Relaxed structures from a DFT study of the reaction N-Zr(NEtMe)3* + NH3 → N-Zr(NH2)(NEtMe)2* + HNEtMe (co-reactant's ligand exchange; following N-H* + Zr(NEtMe)4 → N-Zr(NEtMe)3* + HNEtMe; the grafted Zr is bonded to one NH and one NH2 of the surface) on β-Si3N4(0001) with 6.0 NH2 and 6.0 NH per nm²

They can include metastable forms and reference structures, such as a clean host or a free molecule. Learned potentials proposed many of the starting structures, and made any amorphous part.

A slab (C9H71N73Si45Zr), relaxed in r2SCAN+rVV10 with the first 60 atoms held:
199
Lattice="13.1581 0 0 -6.5791 11.3953 0 0 0 27.5" pbc="T T F"
H 10.907 0.976 6
H 6.859 1.361 6
H 1.971 1.461 6
H 4.328 4.775 6
H 0.28 5.159 6
H 8.55 5.26 6
H -2.251 8.573 6
H 6.859 8.958 6
H 1.971 9.058 6
H 4.546 1.866 6.36
H -0.657 2.727 6.36
H 9.268 3.005 6.359
H -2.033 5.664 6.36
H 5.922 6.525 6.36
H 2.69 6.803 6.359
H 4.546 9.463 6.36
H -0.657 10.323 6.36
H -3.89 10.602 6.359
N 8.772 0 7.197
Si 10.487 0.212 7.197
Si 7.731 1.378 7.197
Si 1.52 2.207 7.197
N -0.203 2.392 7.197
N 4.609 2.426 7.197
N 8.752 2.779 7.197
N 2.193 3.798 7.197
Si 3.908 4.011 7.197
Si 1.152 5.177 7.197
Si 8.099 6.006 7.197
N -1.97 6.225 7.197
N 6.376 6.19 7.197
N 2.173 6.577 7.197
N -4.386 7.597 7.197
Si -2.672 7.809 7.197
Si 7.731 8.975 7.197
Si 1.52 9.804 7.197
N -0.203 9.989 7.197
N 4.609 10.023 7.197
N -4.406 10.375 7.197
N 4.386 0 8.649
N 10.985 1.02 8.649
N 1.97 1.372 8.649
N 6.782 1.406 8.649
Si 5.059 1.591 8.649
Si -1.152 2.42 8.649
Si 9.251 3.586 8.649
N -2.193 3.798 8.649
N 4.406 4.818 8.649
N 0.203 5.205 8.649
N 8.549 5.171 8.649
Si -1.52 5.39 8.649
Si 5.427 6.218 8.649
Si 2.672 7.384 8.649
N 4.386 7.597 8.649
N -2.173 8.617 8.649
N 1.97 8.969 8.649
N 6.782 9.003 8.649
Si 5.059 9.188 8.649
Si -1.152 10.017 8.649
Si -3.908 11.183 8.649
Si 10.491 0.196 10.099
Si 7.739 1.388 10.1
Si 1.51 2.213 10.099
N -0.215 2.387 10.088
N 4.615 2.411 10.097
N 8.755 2.794 10.092
N 2.194 3.802 10.127
Si 3.914 4 10.101
Si 1.159 5.193 10.106
Si 8.084 6.01 10.1
N -1.961 6.213 10.094
N 6.36 6.195 10.094
N 2.181 6.594 10.099
N -4.386 7.6 10.13
Si -2.666 7.796 10.102
Si 7.736 8.988 10.106
Si 1.506 9.803 10.104
N -0.22 9.988 10.097
N 4.618 10.007 10.097
N -4.402 10.394 10.102
N 2.192 11.394 10.128
N 10.984 1 11.549
Si -1.172 2.404 11.537
Si 9.248 3.611 11.546
N 1.966 1.393 11.561
N 6.795 1.413 11.557
Si 5.074 1.578 11.552
N -2.192 3.798 11.632
N 4.418 4.799 11.551
N 0.219 5.22 11.558
N 8.532 5.182 11.554
Si -1.497 5.382 11.552
Si 5.416 6.21 11.556
Si 2.66 7.401 11.567
N -2.17 8.598 11.56
N 1.951 8.978 11.561
N 6.797 9.014 11.563
Si 5.076 9.184 11.562
Si -1.165 10.002 11.557
Si -3.918 11.205 11.564
N 4.382 7.597 11.656
N -2.196 11.39 11.655
N -0.171 2.414 12.913
N 4.565 2.446 12.93
N 8.764 2.734 12.926
N -2.027 6.235 12.932
N 6.426 6.226 12.933
N -0.156 10.015 12.939
N 4.57 10.057 12.942
Si 10.483 0.233 13.022
Si 7.74 1.373 13.006
Si 1.52 2.245 13.003
Si 3.919 4.029 13.02
Si 1.125 5.17 13.05
Si 8.118 6.017 13.017
N 2.153 6.537 12.953
Si -2.68 7.812 13.016
Si 7.72 8.972 13.035
Si 1.541 9.807 13.028
N -4.441 10.358 12.951
N 8.772 0.004 13.182
N 2.212 3.816 13.171
N -4.384 7.609 13.187
H 9.526 2.679 13.602
H -0.532 3.088 13.587
H -2.453 5.605 13.61
H 2.906 6.496 13.64
H 6.074 6.883 13.627
H 4.167 9.426 13.634
H 4.395 1.835 13.722
H -3.796 10.464 13.727
H -0.527 10.629 13.656
N 10.879 1.143 14.428
N 4.382 4.885 14.426
N 8.679 5.182 14.424
N 6.728 8.896 14.447
N 2.09 8.984 14.44
N 6.783 1.405 14.467
N 0.223 4.981 14.485
N -2.17 8.635 14.461
H -1.161 8.697 14.544
N 1.753 1.594 14.608
H 6.277 2.276 14.597
H 8.377 4.227 14.552
H 5.357 5.102 14.562
H -0.57 5.603 14.589
H 1.785 8.034 14.599
H 6.067 9.643 14.602
H 11.821 1.405 14.682
H 1.135 0.799 14.751
H 2.684 1.249 14.882
H 10.346 0.896 15.249
H -2.356 10.5 15.242
H 5.134 0.458 15.342
H 7.376 1.247 15.275
H 3.922 4.55 15.272
H 8.606 5.711 15.282
H -2.533 8.147 15.273
H 7.214 8.65 15.298
H 2.093 9.522 15.294
N 4.212 0.077 15.564
H 3.201 6.585 16.012
Zr 0.961 3.756 16.054
H -0.265 6.855 16.174
H -2.481 5.814 16.364
H 4.136 0.055 16.575
H 11.077 3.321 16.629
H 1.104 0.684 16.849
N -0.284 2.243 16.832
H 12.586 0.162 16.922
H 4.476 2.612 17.012
N 2.85 3.984 16.959
H 2.873 1.881 17.089
C -0.556 6.438 17.144
C 3.082 6.477 17.092
H 10.877 1.657 17.193
C -2.083 6.359 17.224
C 0.134 0.931 17.292
C 11.52 2.55 17.26
H 4.634 5.015 17.335
N 0.093 5.159 17.338
H 2.035 6.635 17.344
H -2.535 7.357 17.252
C 3.455 2.748 17.412
C 3.554 5.11 17.555
H 3.681 7.256 17.571
H -0.199 7.155 17.903
H -2.401 5.834 18.128
H 11.462 2.902 18.299
H 3.53 2.708 18.51
H 3.479 5.048 18.654
C 0.254 0.789 18.809
C 0.243 4.873 18.752
H 0.647 3.87 18.907
H -6.024 11.169 19.077
H 1.002 1.482 19.2
H 0.932 5.585 19.235
H 12.465 0.998 19.31
H -0.708 4.926 19.302

A slab (C9H71N73Si45Zr), relaxed in r2SCAN+rVV10 with the first 60 atoms held:
199
Lattice="13.1581 0 0 -6.5791 11.3953 0 0 0 27.5" pbc="T T F"
H 10.907 0.976 6
H 6.859 1.361 6
H 1.971 1.461 6
H 4.328 4.775 6
H 0.28 5.159 6
H 8.55 5.26 6
H -2.251 8.573 6
H 6.859 8.958 6
H 1.971 9.058 6
H 4.546 1.866 6.36
H -0.657 2.727 6.36
H 9.268 3.005 6.359
H -2.033 5.664 6.36
H 5.922 6.525 6.36
H 2.69 6.803 6.359
H 4.546 9.463 6.36
H -0.657 10.323 6.36
H -3.89 10.602 6.359
N 8.772 0 7.197
Si 10.487 0.212 7.197
Si 7.731 1.378 7.197
Si 1.52 2.207 7.197
N -0.203 2.392 7.197
N 4.609 2.426 7.197
N 8.752 2.779 7.197
N 2.193 3.798 7.197
Si 3.908 4.011 7.197
Si 1.152 5.177 7.197
Si 8.099 6.006 7.197
N -1.97 6.225 7.197
N 6.376 6.19 7.197
N 2.173 6.577 7.197
N -4.386 7.597 7.197
Si -2.672 7.809 7.197
Si 7.731 8.975 7.197
Si 1.52 9.804 7.197
N -0.203 9.989 7.197
N 4.609 10.023 7.197
N -4.406 10.375 7.197
N 4.386 0 8.649
N 10.985 1.02 8.649
N 1.97 1.372 8.649
N 6.782 1.406 8.649
Si 5.059 1.591 8.649
Si -1.152 2.42 8.649
Si 9.251 3.586 8.649
N -2.193 3.798 8.649
N 4.406 4.818 8.649
N 0.203 5.205 8.649
N 8.549 5.171 8.649
Si -1.52 5.39 8.649
Si 5.427 6.218 8.649
Si 2.672 7.384 8.649
N 4.386 7.597 8.649
N -2.173 8.617 8.649
N 1.97 8.969 8.649
N 6.782 9.003 8.649
Si 5.059 9.188 8.649
Si -1.152 10.017 8.649
Si -3.908 11.183 8.649
N 8.772 0 10.13
Si 10.492 0.201 10.097
Si 7.738 1.39 10.101
Si 1.508 2.211 10.098
N -0.219 2.394 10.095
N 4.614 2.414 10.092
N 8.763 2.793 10.097
N 2.191 3.8 10.125
Si 3.911 4 10.102
Si 1.156 5.19 10.113
Si 8.085 6.008 10.101
N -1.96 6.209 10.1
N 6.361 6.193 10.096
N 2.178 6.592 10.096
N -4.386 7.597 10.132
Si -2.665 7.795 10.101
Si 7.736 8.987 10.102
Si 1.504 9.804 10.1
N -0.22 9.991 10.094
N 4.616 10.011 10.094
N -4.399 10.387 10.093
N 1.953 1.375 11.546
N 4.381 0.004 11.645
N 10.989 1.009 11.551
N 6.793 1.422 11.552
Si 5.073 1.591 11.554
Si -1.155 2.41 11.559
Si 9.25 3.602 11.558
N 4.415 4.8 11.55
N 0.223 5.221 11.579
N 8.538 5.178 11.559
Si -1.492 5.39 11.565
Si 5.412 6.205 11.556
Si 2.66 7.398 11.561
N 4.382 7.597 11.649
N -2.171 8.601 11.553
N 1.946 8.974 11.555
N 6.789 9.017 11.556
Si 5.069 9.181 11.556
Si -1.171 10.01 11.551
Si -3.916 11.199 11.554
N -2.188 3.801 11.669
N -0.144 2.412 12.945
N 4.589 2.461 12.938
N 8.745 2.732 12.942
N 6.418 6.211 12.939
N -2.026 6.255 12.95
N 2.175 6.528 12.945
N -0.172 10.022 12.933
N 4.546 10.048 12.937
N -4.416 10.327 12.937
Si 10.452 0.223 12.994
Si 7.709 1.37 13.02
Si 1.563 2.213 13.01
Si 3.912 4.031 13.023
Si 8.11 6.017 13.011
Si -2.687 7.837 13.019
Si 7.715 8.964 13.019
Si 1.519 9.811 13.01
N 2.213 3.794 13.15
Si 1.156 5.157 13.069
N 8.756 0.005 13.17
N 8.768 7.602 13.184
H 4.175 1.832 13.625
H 9.497 2.676 13.627
H -0.446 3.14 13.595
H -2.501 5.626 13.596
H 2.936 6.492 13.622
H 6.063 6.864 13.635
H 4.11 9.414 13.607
H -3.662 10.29 13.622
H -0.516 10.69 13.621
N 10.931 1.128 14.402
N 6.724 1.296 14.436
H 11.933 1.288 14.388
N 2.145 1.394 14.411
N 4.304 4.921 14.437
H -0.586 5.681 14.401
N -2.261 8.756 14.418
N 6.714 8.885 14.427
N 2.068 8.986 14.416
H 8.287 4.244 14.537
N 0.238 5.087 14.512
N 8.654 5.186 14.451
H 1.739 8.039 14.542
H 1.833 0.456 14.609
H 6.056 2.036 14.594
H -1.28 8.935 14.58
H 6.034 9.621 14.557
H 5.263 5.103 14.684
H 2.229 1.954 15.249
H 3.705 4.744 15.24
H 10.673 0.648 15.257
H 7.218 1.05 15.283
H 8.416 5.724 15.278
H -2.722 8.457 15.265
H 7.21 8.681 15.284
H 2.006 9.509 15.278
H 11.118 3.044 15.541
H -2.62 4.55 15.609
H 3.025 7.036 15.789
H -0.108 1.374 15.864
N -1.98 3.91 16.084
H -1.422 6.682 16.145
Zr 0.419 4.506 16.547
C 2.802 7.083 16.854
H -6.134 10.644 16.868
C -0.12 1.33 16.954
H 4.227 3.4 17.024
H 10.766 3.699 16.987
H 1.731 7.259 16.982
H 1.812 0.341 17.124
N 2.487 4.618 17.118
C -1.276 6.924 17.204
H -0.867 7.951 17.218
H 11.997 1.094 17.258
H 4.311 5.648 17.293
H 3.344 7.938 17.266
C 0.766 0.158 17.381
H 2.71 2.534 17.355
H -3.329 7.614 17.399
N 0.274 2.625 17.452
C 3.256 3.457 17.545
C 3.242 5.8 17.524
N -0.312 5.999 17.772
H -3.081 5.929 17.887
C -2.638 6.928 17.898
H -5.871 11.367 18.454
H 3.484 3.494 18.623
H 3.204 5.909 18.624
C 0.373 2.664 18.897
H -2.558 7.247 18.938
C 0.132 6.388 19.092
H 0.444 7.444 19.112
H 0.566 3.683 19.242
H 1.187 2.04 19.291
H -0.561 2.33 19.38
H 0.996 5.791 19.392
H -0.641 6.262 19.862

A slab (C9H71N73Si45Zr), relaxed in r2SCAN+rVV10 with the first 60 atoms held:
199
Lattice="13.1581 0 0 -6.5791 11.3953 0 0 0 27.5" pbc="T T F"
H 10.907 0.976 6
H 6.859 1.361 6
H 1.971 1.461 6
H 4.328 4.775 6
H 0.28 5.159 6
H 8.55 5.26 6
H -2.251 8.573 6
H 6.859 8.958 6
H 1.971 9.058 6
H 4.546 1.866 6.36
H -0.657 2.727 6.36
H 9.268 3.005 6.359
H -2.033 5.664 6.36
H 5.922 6.525 6.36
H 2.69 6.803 6.359
H 4.546 9.463 6.36
H -0.657 10.323 6.36
H -3.89 10.602 6.359
N 8.772 0 7.197
Si 10.487 0.212 7.197
Si 7.731 1.378 7.197
Si 1.52 2.207 7.197
N -0.203 2.392 7.197
N 4.609 2.426 7.197
N 8.752 2.779 7.197
N 2.193 3.798 7.197
Si 3.908 4.011 7.197
Si 1.152 5.177 7.197
Si 8.099 6.006 7.197
N -1.97 6.225 7.197
N 6.376 6.19 7.197
N 2.173 6.577 7.197
N -4.386 7.597 7.197
Si -2.672 7.809 7.197
Si 7.731 8.975 7.197
Si 1.52 9.804 7.197
N -0.203 9.989 7.197
N 4.609 10.023 7.197
N -4.406 10.375 7.197
N 4.386 0 8.649
N 10.985 1.02 8.649
N 1.97 1.372 8.649
N 6.782 1.406 8.649
Si 5.059 1.591 8.649
Si -1.152 2.42 8.649
Si 9.251 3.586 8.649
N -2.193 3.798 8.649
N 4.406 4.818 8.649
N 0.203 5.205 8.649
N 8.549 5.171 8.649
Si -1.52 5.39 8.649
Si 5.427 6.218 8.649
Si 2.672 7.384 8.649
N 4.386 7.597 8.649
N -2.173 8.617 8.649
N 1.97 8.969 8.649
N 6.782 9.003 8.649
Si 5.059 9.188 8.649
Si -1.152 10.017 8.649
Si -3.908 11.183 8.649
N 8.772 0 10.131
Si 10.493 0.2 10.097
Si 7.738 1.39 10.102
Si 1.507 2.211 10.099
N -0.22 2.394 10.095
N 4.614 2.413 10.093
N 8.762 2.792 10.097
N 2.19 3.8 10.125
Si 3.911 3.999 10.1
Si 1.155 5.19 10.115
Si 8.085 6.008 10.1
N -1.959 6.21 10.1
N 6.362 6.193 10.094
N 2.177 6.592 10.095
N -4.385 7.597 10.132
Si -2.664 7.796 10.101
Si 7.737 8.987 10.102
Si 1.505 9.804 10.101
N -0.22 9.992 10.094
N 4.616 10.011 10.094
N -4.399 10.387 10.094
N 1.951 1.375 11.548
N 4.417 4.799 11.546
N 4.381 0.005 11.647
N 10.989 1.008 11.552
N 6.794 1.422 11.554
Si 5.073 1.592 11.556
Si -1.158 2.413 11.556
Si 9.25 3.603 11.556
N 0.223 5.223 11.582
N 8.537 5.177 11.557
Si -1.492 5.391 11.566
Si 5.413 6.204 11.554
Si 2.662 7.397 11.56
N 4.383 7.596 11.646
N -2.167 8.601 11.554
N 1.947 8.973 11.556
N 6.79 9.017 11.556
Si 5.07 9.179 11.554
Si -1.169 10.012 11.552
Si -3.916 11.2 11.555
N -2.19 3.802 11.665
N -0.148 2.421 12.941
N 4.585 2.462 12.941
N 8.751 2.728 12.941
N 6.421 6.214 12.935
N 2.179 6.528 12.945
N -0.169 10.027 12.934
N 4.547 10.044 12.935
N -4.416 10.326 12.936
Si 10.456 0.22 12.995
Si 7.713 1.368 13.021
Si 1.556 2.215 13.011
Si 3.911 4.034 13.02
Si 8.111 6.016 13.01
N -2.026 6.254 12.951
Si -2.686 7.837 13.018
Si 7.717 8.963 13.019
Si 1.522 9.809 13.014
Si 1.156 5.16 13.073
N 8.76 0.004 13.177
N 2.211 3.794 13.152
N -4.389 7.6 13.183
H 4.17 1.833 13.628
H 9.505 2.675 13.623
H -0.454 3.139 13.598
H -2.508 5.626 13.593
H 2.947 6.485 13.615
H 6.064 6.865 13.632
H 4.112 9.411 13.607
H -3.666 10.291 13.625
H -0.506 10.709 13.613
N 10.951 1.116 14.405
N 6.725 1.298 14.436
H 11.956 1.262 14.385
N 2.109 1.385 14.416
N 4.304 4.945 14.416
N 8.658 5.179 14.444
H -0.59 5.667 14.422
N -2.261 8.761 14.413
N 6.716 8.889 14.429
N 2.07 8.976 14.419
H 8.305 4.232 14.52
N 0.255 5.102 14.528
H 1.758 8.021 14.528
H -1.283 8.978 14.544
H 6.035 9.625 14.547
H 1.78 0.448 14.595
H 6.055 2.037 14.587
H 5.262 5.128 14.663
H 3.692 4.799 15.216
H 10.688 0.635 15.258
H 7.218 1.059 15.285
H 2.167 1.938 15.26
H 8.414 5.704 15.277
H -2.681 8.434 15.271
H 7.22 8.712 15.287
H 1.991 9.489 15.287
H 11.14 3.047 15.53
H -2.488 4.589 15.643
H 3.073 7.121 15.912
H -0.428 1.502 16.098
N -1.896 3.892 16.096
H -0.434 7.34 16.057
Zr 0.482 4.551 16.57
H 4.262 3.323 16.691
H 1.599 0.319 17.046
H 10.836 3.69 16.995
N 2.591 4.601 17.021
C 2.958 7.074 16.995
H 6.706 10.735 16.985
H 2.75 2.495 17.111
C -0.664 7.334 17.125
C -0.253 1.456 17.173
H 4.447 5.567 17.211
H -1.742 7.53 17.24
C 3.346 3.387 17.301
H 1.918 7.28 17.253
H 3.578 7.863 17.427
C 0.591 0.211 17.453
C 3.394 5.718 17.508
H 11.914 1.307 17.65
N 0.33 2.716 17.571
H -0.134 8.189 17.572
N -0.297 6.066 17.722
H 3.668 3.346 18.355
H 0.676 0.006 18.521
H 3.409 5.716 18.614
C 0.757 2.736 18.955
C -0.599 6.011 19.142
H 1.539 1.997 19.176
H 1.179 3.714 19.208
H -1.6 6.436 19.319
H -0.654 4.965 19.457
H -0.079 2.544 19.649
H 0.501 7.791 19.746
H 1.408 6.285 19.9
C 0.421 6.737 20.017
H 0.138 6.684 21.071

A slab (C9H71N73Si45Zr), relaxed in r2SCAN+rVV10 with the first 60 atoms held:
199
Lattice="13.1581 0 0 -6.5791 11.3953 0 0 0 27.5" pbc="T T F"
H 10.907 0.976 6
H 6.859 1.361 6
H 1.971 1.461 6
H 4.328 4.775 6
H 0.28 5.159 6
H 8.55 5.26 6
H -2.251 8.573 6
H 6.859 8.958 6
H 1.971 9.058 6
H 4.546 1.866 6.36
H -0.657 2.727 6.36
H 9.268 3.005 6.359
H -2.033 5.664 6.36
H 5.922 6.525 6.36
H 2.69 6.803 6.359
H 4.546 9.463 6.36
H -0.657 10.323 6.36
H -3.89 10.602 6.359
N 8.772 0 7.197
Si 10.487 0.212 7.197
Si 7.731 1.378 7.197
Si 1.52 2.207 7.197
N -0.203 2.392 7.197
N 4.609 2.426 7.197
N 8.752 2.779 7.197
N 2.193 3.798 7.197
Si 3.908 4.011 7.197
Si 1.152 5.177 7.197
Si 8.099 6.006 7.197
N -1.97 6.225 7.197
N 6.376 6.19 7.197
N 2.173 6.577 7.197
N -4.386 7.597 7.197
Si -2.672 7.809 7.197
Si 7.731 8.975 7.197
Si 1.52 9.804 7.197
N -0.203 9.989 7.197
N 4.609 10.023 7.197
N -4.406 10.375 7.197
N 4.386 0 8.649
N 10.985 1.02 8.649
N 1.97 1.372 8.649
N 6.782 1.406 8.649
Si 5.059 1.591 8.649
Si -1.152 2.42 8.649
Si 9.251 3.586 8.649
N -2.193 3.798 8.649
N 4.406 4.818 8.649
N 0.203 5.205 8.649
N 8.549 5.171 8.649
Si -1.52 5.39 8.649
Si 5.427 6.218 8.649
Si 2.672 7.384 8.649
N 4.386 7.597 8.649
N -2.173 8.617 8.649
N 1.97 8.969 8.649
N 6.782 9.003 8.649
Si 5.059 9.188 8.649
Si -1.152 10.017 8.649
Si -3.908 11.183 8.649
N 8.773 0 10.128
Si 10.492 0.201 10.097
Si 7.738 1.39 10.101
Si 1.508 2.212 10.098
N -0.219 2.394 10.095
N 4.615 2.414 10.092
N 8.762 2.793 10.097
N 2.191 3.8 10.125
Si 3.912 4 10.102
Si 1.156 5.19 10.113
Si 8.085 6.007 10.101
N -1.96 6.209 10.1
N 6.362 6.193 10.095
N 2.178 6.592 10.096
N -4.386 7.597 10.131
Si -2.665 7.795 10.101
Si 7.736 8.987 10.102
Si 1.505 9.804 10.101
N -0.22 9.991 10.094
N 4.616 10.011 10.095
N -4.399 10.387 10.093
N 1.953 1.375 11.546
N 4.416 4.801 11.55
N 4.382 0.004 11.644
N 10.989 1.008 11.551
N 6.793 1.421 11.552
Si 5.074 1.591 11.554
Si -1.155 2.41 11.559
Si 9.25 3.602 11.558
N 0.223 5.22 11.579
N 8.538 5.178 11.558
Si -1.492 5.389 11.565
Si 5.412 6.205 11.556
Si 2.661 7.397 11.561
N 4.383 7.597 11.65
N -2.17 8.6 11.553
N 1.946 8.974 11.555
N 6.79 9.018 11.556
Si 5.07 9.182 11.556
Si -1.17 10.01 11.551
Si -3.915 11.199 11.553
N -2.188 3.8 11.669
N -0.143 2.412 12.945
N 4.589 2.461 12.939
N 8.745 2.732 12.943
N 6.419 6.211 12.938
N 2.175 6.527 12.945
N -0.172 10.021 12.933
N 4.547 10.048 12.938
N -4.414 10.327 12.935
Si 10.452 0.223 12.994
Si 7.709 1.369 13.02
Si 1.563 2.212 13.009
Si 3.913 4.031 13.023
Si 8.11 6.017 13.01
N -2.025 6.254 12.95
Si -2.685 7.837 13.019
Si 7.718 8.965 13.018
Si 1.518 9.811 13.011
N 2.213 3.793 13.149
Si 1.156 5.156 13.069
N 8.756 0.005 13.17
N -4.389 7.602 13.182
H 4.174 1.831 13.624
H 9.497 2.676 13.627
H -0.446 3.138 13.595
H -2.501 5.626 13.595
H 2.936 6.491 13.622
H 6.065 6.866 13.634
H 4.11 9.414 13.607
H -3.66 10.291 13.621
H -0.516 10.69 13.62
N 10.929 1.129 14.401
N 6.723 1.294 14.436
H 11.931 1.289 14.389
N 2.145 1.393 14.41
N 4.304 4.923 14.435
H -0.585 5.679 14.403
N -2.26 8.754 14.418
N 6.719 8.888 14.426
N 2.066 8.984 14.417
H 8.291 4.245 14.538
N 0.24 5.087 14.513
N 8.656 5.187 14.451
H 1.737 8.037 14.542
H 1.832 0.454 14.605
H 6.055 2.034 14.593
H -1.279 8.935 14.581
H 6.036 9.619 14.557
H 5.263 5.107 14.681
H 2.227 1.951 15.249
H 3.704 4.748 15.238
H 10.669 0.652 15.257
H 7.217 1.048 15.282
H 8.414 5.726 15.277
H -2.723 8.458 15.266
H 7.215 8.683 15.283
H 2.003 9.507 15.279
H 11.122 3.056 15.563
H -2.609 4.564 15.63
H 3.043 7.042 15.792
H -0.116 1.392 15.863
N -1.97 3.923 16.104
H -1.388 6.707 16.157
Zr 0.435 4.51 16.549
H -6.142 10.653 16.836
C 2.825 7.083 16.858
C -0.118 1.341 16.953
H 4.244 3.397 16.991
H 10.778 3.715 17.01
H 1.755 7.262 16.991
H 1.81 0.341 17.108
N 2.508 4.617 17.108
C -1.235 6.945 17.216
H -0.812 7.966 17.23
H 12.001 1.112 17.265
H 2.729 2.532 17.329
H 4.333 5.644 17.282
H 3.37 7.934 17.275
C 0.763 0.158 17.362
H -3.275 7.667 17.429
N 0.294 2.629 17.454
C 3.277 3.452 17.521
C 3.265 5.795 17.519
N -0.28 6.006 17.778
H -3.052 5.973 17.898
C -2.593 6.964 17.916
H -5.874 11.352 18.433
H 3.514 3.481 18.598
H 3.232 5.897 18.619
C 0.418 2.655 18.897
H -2.502 7.272 18.959
C 0.174 6.385 19.097
H 0.496 7.439 19.12
H 0.624 3.671 19.246
H 1.236 2.024 19.271
H -0.507 2.322 19.395
H 1.033 5.78 19.391
H -0.597 6.264 19.871

A slab (C9H68N72Si45Zr), relaxed in r2SCAN+rVV10 with the first 60 atoms held:
195
Lattice="13.1581 0 0 -6.5791 11.3953 0 0 0 27.5" pbc="T T F"
H 10.907 0.976 6
H 6.859 1.361 6
H 1.971 1.461 6
H 4.328 4.775 6
H 0.28 5.159 6
H 8.55 5.26 6
H -2.251 8.573 6
H 6.859 8.958 6
H 1.971 9.058 6
H 4.546 1.866 6.36
H -0.657 2.727 6.36
H 9.268 3.005 6.359
H -2.033 5.664 6.36
H 5.922 6.525 6.36
H 2.69 6.803 6.359
H 4.546 9.463 6.36
H -0.657 10.323 6.36
H -3.89 10.602 6.359
N 8.772 0 7.197
Si 10.487 0.212 7.197
Si 7.731 1.378 7.197
Si 1.52 2.207 7.197
N -0.203 2.392 7.197
N 4.609 2.426 7.197
N 8.752 2.779 7.197
N 2.193 3.798 7.197
Si 3.908 4.011 7.197
Si 1.152 5.177 7.197
Si 8.099 6.006 7.197
N -1.97 6.225 7.197
N 6.376 6.19 7.197
N 2.173 6.577 7.197
N -4.386 7.597 7.197
Si -2.672 7.809 7.197
Si 7.731 8.975 7.197
Si 1.52 9.804 7.197
N -0.203 9.989 7.197
N 4.609 10.023 7.197
N -4.406 10.375 7.197
N 4.386 0 8.649
N 10.985 1.02 8.649
N 1.97 1.372 8.649
N 6.782 1.406 8.649
Si 5.059 1.591 8.649
Si -1.152 2.42 8.649
Si 9.251 3.586 8.649
N -2.193 3.798 8.649
N 4.406 4.818 8.649
N 0.203 5.205 8.649
N 8.549 5.171 8.649
Si -1.52 5.39 8.649
Si 5.427 6.218 8.649
Si 2.672 7.384 8.649
N 4.386 7.597 8.649
N -2.173 8.617 8.649
N 1.97 8.969 8.649
N 6.782 9.003 8.649
Si 5.059 9.188 8.649
Si -1.152 10.017 8.649
Si -3.908 11.183 8.649
N 8.773 0 10.13
Si 10.494 0.201 10.1
Si 7.739 1.39 10.101
Si 1.506 2.211 10.099
N -0.219 2.394 10.096
N 4.614 2.413 10.091
N 8.762 2.792 10.095
N 2.19 3.8 10.132
Si 3.911 4 10.1
Si 1.155 5.19 10.114
Si 8.085 6.008 10.101
N -1.958 6.209 10.1
N 6.361 6.193 10.093
N 2.177 6.592 10.097
N -4.385 7.598 10.131
Si -2.664 7.795 10.1
Si 7.737 8.987 10.102
Si 1.506 9.805 10.101
N -0.219 9.991 10.094
N 4.616 10.01 10.095
N -4.4 10.39 10.094
N 1.954 1.38 11.55
N 4.411 4.804 11.545
N 4.383 0.003 11.647
N 10.992 1.005 11.555
N 6.792 1.419 11.551
Si 5.073 1.59 11.552
Si -1.158 2.409 11.56
Si 9.248 3.602 11.556
N 0.221 5.222 11.582
N 8.538 5.177 11.554
Si -1.499 5.388 11.567
Si 5.414 6.207 11.553
Si 2.663 7.399 11.56
N -2.165 8.599 11.551
N 1.948 8.973 11.556
N 6.791 9.018 11.556
Si 5.071 9.184 11.558
Si -1.167 10.009 11.553
Si -3.914 11.2 11.555
N -2.189 3.799 11.66
N 4.383 7.598 11.651
N -0.142 2.422 12.944
N 4.577 2.463 12.932
N 8.746 2.73 12.937
N 6.427 6.219 12.928
N -0.165 10.024 12.936
N 4.555 10.053 12.94
N -4.411 10.324 12.936
Si 10.461 0.228 13.009
Si 7.715 1.37 13.016
Si 1.561 2.218 13.012
Si 3.913 4.035 13.018
Si 8.116 6.01 13.014
N -2.021 6.249 12.954
N 2.177 6.532 12.953
Si -2.682 7.83 13.013
Si 7.72 8.96 13.017
Si 1.528 9.812 13.012
Si 1.146 5.168 13.068
N 8.76 0.004 13.174
N 2.207 3.806 13.186
N -4.386 7.599 13.177
H 4.161 1.835 13.619
H 9.502 2.675 13.62
H -0.477 3.113 13.615
H -2.492 5.623 13.609
H 2.953 6.48 13.613
H 6.073 6.871 13.625
H 4.134 9.42 13.62
H -3.649 10.271 13.613
H -0.5 10.711 13.61
N 10.894 1.155 14.4
N 6.719 1.297 14.429
N 2.157 1.385 14.399
N 4.348 4.938 14.404
N 8.681 5.182 14.426
H -0.592 5.741 14.443
N -2.252 8.756 14.404
N 6.723 8.886 14.429
N 2.087 8.978 14.419
H 11.872 1.392 14.469
N 0.228 5.135 14.535
H 1.796 8.013 14.503
H -1.272 8.963 14.537
H 1.849 0.436 14.553
H 6.058 2.048 14.57
H 8.371 4.23 14.559
H 5.314 5.13 14.612
H 6.057 9.634 14.567
H 3.752 4.853 15.22
H 10.536 0.805 15.278
H 7.227 1.089 15.278
H 2.158 1.925 15.255
H 8.605 5.719 15.279
H -2.681 8.433 15.258
H 7.226 8.673 15.28
H 1.972 9.484 15.286
H -0.05 1.431 15.856
H 3.796 6.924 16.34
H 2.067 7.174 16.425
Zr 0.716 4.684 16.522
H -0.255 7.509 16.455
C 0.095 1.458 16.935
C 2.905 6.697 16.949
H -5.976 10.76 16.885
H 2.012 0.426 16.988
N 2.661 5.263 16.977
H -2.737 7.291 17.032
H 4.708 4.788 17.216
C 0.986 0.283 17.335
N 0.614 2.77 17.276
H -2.041 8.908 17.297
H 12.262 1.316 17.4
H 3.585 3.443 17.448
C -0.615 7.29 17.469
C 3.721 4.513 17.622
C -2.02 7.866 17.625
N -0.531 5.852 17.688
H 0.053 7.83 18.164
H 3.106 8.433 18.227
C 3.046 7.346 18.323
H 1.01 0.138 18.416
C 1.014 2.867 18.674
H 3.765 4.672 18.708
H -2.35 7.844 18.663
H 3.948 7.011 18.837
H 1.901 2.265 18.901
H 1.269 3.903 18.936
C -1.158 5.438 18.928
H -2.239 5.621 18.929
H 2.185 7.101 18.951
H -1.023 4.368 19.084
H 0.208 2.552 19.353
H -0.736 5.963 19.8
